DFT results

[DFT (r2SCAN)] copper manganese sulfide (Cu4MnS4) in P-43m, cubic: ρ_calc = 4.74 g/cm³, energy above the lowest-energy combination of other phases = 26 meV atom⁻¹, energy of cohesion = 3.84 eV per atom, N(EF) = 0.39 per eV per atom
[r2SCANh] magnesium cadmium sulfide (MgCd3S4) in P-43m, cubic: calculated minimum direct band gap = 2.71 eV, ρ_calc = 4.14 g/cm³
[DFT (r2SCAN)] MnRuAl2 in P4/mmm: V/N = 13 Å3/atom
[DFT (r2SCAN)] TeSe3O9 in Cc, monoclinic: shear modulus μ = 19 GPa, modulus of elasticity = 45 GPa
[DFT-PBEsol] zirconium titanium nitride (ZrTi5N6) in C2/m, monoclinic, compare: mixture: PBEsol band gap = 0.00 eV
[r2SCAN+rVV10] barium zinc selenide (Ba2ZnSe3) in Pnma, orthorhombic: total magnetic moment per atom = 0.0 μB per atom
[DFT (r2SCAN)] La4Ge2Bi in I-42d, tetragonal: ΔHf = -1.0 eV per atom
[DFT (r2SCAN)] gadolinium telluride (Gd4Te7) in P-4m2, tetragonal (remark: the magnetic order is undecided): maximum local magnetic moment = 7.06 μB, saturation magnetization = 0.96 T, absolute DOS spin polarization at EF = 8 %, E(lowest non-FM order) − E(FM) = 1 meV per magnetic atom
[DFT (r2SCAN)] Mn4Al3 in C2/m: total magnetic moment per atom = 0.0 μB per atom
[hybrid DFT (HSE06)] CuGa3P2Se2 in P-4m2, tetragonal: calculated band-gap energy = 1.6 eV
[DFT (r2SCAN)] Ca5Ni3 in C2/m: ρ_calc = 2.95 g/cm³, energy above the lowest-energy combination of other phases = 87 meV atom⁻¹, energy of cohesion = 3.06 eV per atom, N(EF) = 0.55 per eV per atom
[r2SCAN+U+rVV10] Na2Cu5Si4O14 in P-1, triclinic (remark: the magnetic order is undecided): maximum local magnetic moment = 0.73 μB, saturation magnetization = 0.12 T, E(lowest non-FM order) − E(FM) = -6.7 meV per magnetic atom